Computed values

formula, symmetry, case, theory, remark, result
hydroxylated α-Al₂O₃(0001) (15.3 bridging OH/nm²), -, "surface O atom (bonded to H and 2 Al, and to Ir of the adsorbate; donating 2 H bonds to O; level with the adsorbate-free surface's top heavy atom; one of 2 alike) beside the adsorbed product of the step O-H* + Ir(acac)3 → O-Ir(acac)2* + Hacac, θ = 0.73 nm⁻²", r2SCAN on r2SCAN+rVV10 geometries, the product may have lower forms, "Bader charge of O (ground state) -1.42 e; Bader charge of O (with the core hole, counting its charge) -0.93 e; range of the initial-state O 1s shifts over the like atoms (highest less lowest) 0.08 eV"
"Ga-substituted 4H-SiC (P63mc, dopant concentration 7.6×10²⁰ cm⁻³, 1.56% of C positions)", -, "charge-neutral periodic doping, hexagonal site bonded to 4 silicon atoms, cell fixed to the undoped r2SCAN lattice, dopant site symmetry 3m, no spin-orbit interaction", LAK on r2SCAN geometries, "not checked against measurements; another form is close in energy, and other methods may prefer it", calculated mean energy of the majority-spin Ga p level in the gap (above the valence band edge) 0.85 eV; calculated bottom of the majority-spin Ga p level in the gap (above the valence band edge) 0.61 eV; calculated top of the majority-spin Ga p level in the gap (above the valence band edge) 1.08 eV; filling of the majority-spin Ga p level in the gap 100 %; share on Ga of the majority-spin Ga p level in the gap 30 %
gaseous VCl3I⁺, -, "singlet, cation of: trichloroiodovanadium", ωB97M-V//ωB97X-D3(BJ), -, electronic energy of the triplet relative to the singlet 0.55 eV
pristine ruthenium (0001) substrate, -, "surface Ru atom (bonded to 9 Ru, and to Br of the adsorbate; level with the adsorbate-free surface's top heavy atom) beside intact adsorbed HBr, θ = 0.99 nm⁻²", r2SCAN ΔSCF on r2SCAN+rVV10 geometries, "at best metastable, as a reacted form is lower", "core-level Ru 3d5/2 binding energy (from the Fermi level, calibrated to one measured line) 279.71 eV; core-level Ru 3d5/2 binding-energy shift (relative to the substrate's own line) -0.29 eV; initial-state part of the Ru 3d5/2 shift (relative to the substrate's own line) -0.25 eV; final-state (screening) part of the Ru 3d5/2 shift (relative to the substrate's own line) -0.04 eV"
*SiH₂Cl → *SiH₂ + *Cl over Ni(111), -, -, harmonic transition-state theory on rev-vdW-DF2, this method missed its lab check on barriers, "log10 of the forward rate constant in s⁻¹ (200 °C) 9.1; log10 of the forward rate constant in s⁻¹ (300 °C) 9.7; log10 of the forward rate constant in s⁻¹ (400 °C) 10.0; log10 of the backward rate constant in s⁻¹ (300 °C, per site at unit coverages) 7.9"
gaseous InCl(OH)2, -, name: chlorodihydroxoindium, ωB97X-D3(BJ), -, Hirshfeld charge on the In atom 0.78 e; Hirshfeld charge on the Cl atom -0.27 e; Hirshfeld charge on each hydroxo ligand -0.26 e
the gas-phase dissociative electron attachment e⁻ + ReOBr → ReO + Br⁻, -, -, CCSD(T)//ωB97X-D3(BJ), not checked against measurements; some of this molecule's thresholds have a large triples correction; a ground state's spin is unsure; lacks the spin-orbit correction, thermochemical threshold energy at 0 K 0.59 eV
*CH₂CH₂CH₂C → *CHCH₂CH₂C + *H over Ir(211), -, -, r2SCAN+rVV10//rev-vdW-DF2, not checked against measurements, reaction energy (each species adsorbed separately) -0.47 eV
wurtzite AlN, P63mc, "Pt migration by the interstitial mechanism, path: the lowest for long-range travel within one plane, charge 0", DFT (PBEsol), not checked against measurements, migration barrier 1.26 eV; migration volume (positive if pressure raises the barrier) 2.9 Å³; slope of the migration barrier with tensile biaxial strain in the (001) plane 4 meV/%; slope of the migration barrier with tensile strain under uniaxial stress along [100] (minimum over orientations) -6 meV/%; slope of the migration barrier with tensile strain under uniaxial stress along [100] (maximum over orientations) 5 meV/%
6-fold site of α-AlF₃(011̄2), -, "ligand transfer F* + BCl3 → Cl* + BFCl2, which hands Cl to a top Al atom (originally bonded to 6 F; already with 2 Cl in place of as many F), 1.92 nm² slab cell", rev-vdW-DF2//r2SCAN+rVV10, not checked against measurements; a state may be metastable, "reaction energy (from the separated reactants to the separated products, in the surface's lowest form found) 0.61 eV"
reaction AlH(CH3CH(CH3)O)* → AlH* + CH3CH(CH3)O* on Al-terminated γ-TiAl(110), -, -, optB88-vdW//rev-vdW-DF2, this method puts whole depositions too far uphill, reaction energy (each species adsorbed separately) 0.22 eV
baddeleyite-type hafnium oxide, -, "Zr-for-Hf substitution (Zr_Hf), total spin moment of 0 μB in the 0 charge state and 1 μB in the -1 charge state", HISS, "from an extrapolated curve; such barriers missed their lab check, and real ones can be far lower", Marcus capture barrier (electron capture at charge 0) 0.11 eV
InMe3 adsorbed on bare wurtzite ZnO(10-10), -, "undissociated, 0.75 molecules/nm²", r2SCAN+rVV10, "not checked against measurements; partly dissociated, with a bond stretched by over 18%; at best metastable, as a reacted form is lower in r2SCAN+rVV10", adsorption energy (negative if bound) -1.92 eV
amorphous TiO₂ with 4.1×10¹⁴ OH/cm², -, "bis(dimethylamino)dimethylsilane adsorbed, surface cell area 1.46 nm², p = 10 Pa", transition-state theory on HSE06-D3(BJ)//r2SCAN+rVV10, not checked against measurements; one patch of a glass that a learned potential made, "log10 of the equilibrium fractional coverage by the intact molecule, ignoring reactions (250 °C) -5.2"
gas-phase abstraction TiCpCl3 + SiH3 → TiCpCl2 + SiH3Cl, -, -, PW6B95-D3(BJ)//ωB97X-D3(BJ), the same calculation in ωB97M-V missed its lab check on transition metals' reaction enthalpies, reaction enthalpy at 298 K -113.9 kJ/mol
NiAl(110) (clean surface), -, "O atom (bonded to Mo, and to Al of the surface; one of 2 alike) of intact adsorbed MoO2Cl2, θ = 1.08 nm⁻²", r2SCAN ΔSCF on r2SCAN+rVV10 geometries, not checked against measurements, "core-level O 1s binding-energy shift (relative to O bonded to Mo in gaseous MoO2Cl2, after adding the adsorbate-free surface's work function) -3.63 eV; initial-state part of the O 1s shift (relative to O bonded to Mo in gaseous MoO2Cl2, after adding the adsorbate-free surface's work function) -0.86 eV; final-state (screening) part of the O 1s shift (relative to O bonded to Mo in gaseous MoO2Cl2, after adding the adsorbate-free surface's work function) -2.77 eV"
Ge–H bond-breaking reaction between HF and the GeH(GeH₃)₂–H cluster model of Ge in water, -, "adduct-free direct pathway, 1 M etchant, 2 added explicit waters", ωB97M-V/C-PCM//B3LYP-D4, this method missed its lab check; the change with temperature is unreliable; ωB97M-V's barriers for Ge and SiGe are far above those from measured etch rates, "log10 of the Eyring rate per bond in s⁻¹ (80 °C, 1 mol/L of etchant) -14.3"
Si, Fd-3m, "in tension along [211], other stresses relaxed", r2SCAN meta-GGA, -, "transverse strain (perpendicular to the load and to [01-1], at 1% tensile strain) -0.2 %; transverse strain (perpendicular to the load and to [01-1], at 2.5% tensile strain) -0.4 %; transverse strain (perpendicular to the load and to [01-1], at 5% tensile strain) -0.8 %; transverse strain (perpendicular to the load and to [01-1], at 7.5% tensile strain) -1.2 %; transverse strain (perpendicular to the load and to [01-1], at 10% tensile strain) -1.6 %; transverse strain (perpendicular to the load and to [01-1], at 12.5% tensile strain) -2.0 %"
Rh(111) under 1.5% of biaxial tension, -, -, RPBE, -, work function 4.9 eV
antipolar orthorhombic Pbca Hf₀.₅Zr₀.₅O₂ with a germanium cation fraction of 6.25%, -, "coherent with the (111) plane of the polar phase at +2% biaxial strain, in its own most stable orientation, one SQS supercell (Hf₁₅Zr₁₅Ge₂O₆₄)", r2SCAN meta-GGA, not checked against measurements, energy relative to the polar Pca21 film 47.5 meV per formula unit
hydroxylated m-ZrO₂(1̄11) with 4.5 bridging OH/nm², -, "reaction O-H* + Ru(tmm)(CO)3 → O-Ru(CO)3(tmm·H)* (Ru(tmm)(CO)3 = tricarbonyl(trimethylenemethane)ruthenium) at a full inhibitor layer of butylphosphonic acid (bound by BuPO3H2 + OH* → PC4H10O3* + H2O; 4.5 per nm²), less one molecule per cell,, surface cell area 1.33 nm², p = 10 Pa", transition-state theory on HSE06-D3(BJ)//r2SCAN+rVV10, "not checked against measurements; a higher saddle may lie on the way; from a constrained structure, not a true saddle; the product can fall back, so it assumes a further step that takes 1 s; the reference layer relaxed to a lower form; the true top may be higher; with estimated vibrations", "log10 of the net rate per site in s⁻¹, ignoring competing reactions (150 °C) -37.0; log10 of the net rate per site in s⁻¹, ignoring competing reactions (250 °C) -32.5; log10 of the net rate per site in s⁻¹, ignoring competing reactions (350 °C) -29.5"
Σ29 (423)[11-2] symmetric tilt grain boundary in bcc Nb, -, -, DFT (PBEsol), the same calculation in r2SCAN missed its lab check, grain boundary energy 1.164 J/m²
SiI* + H* → HI* + Si* step on the Si-terminated (101̄2) facet of TaSi₂, -, -, harmonic transition-state theory on RPBE//rev-vdW-DF2, the saddle is mainly another motion than the bond's breaking, "log10 of the forward rate constant in s⁻¹ (200 °C, per site at unit coverages) -3.8; log10 of the forward rate constant in s⁻¹ (300 °C, per site at unit coverages) -0.6; log10 of the forward rate constant in s⁻¹ (400 °C, per site at unit coverages) 1.6; log10 of the backward rate constant in s⁻¹ (300 °C, per site at unit coverages) 9.0"
zinc-blende gallium arsenide, F4̄3m, "Bi-for-As substitution (Bi_As), charge q = 0, n_def = 1×10²⁰ cm⁻³", PBEsol (partly with r2SCAN force constants) + T-matrix and Boltzmann transport, the same calculation in r2SCAN missed its lab check, reduction of the lattice thermal conductivity at 300 K 42 %; added thermal resistivity at 300 K 21 m K/kW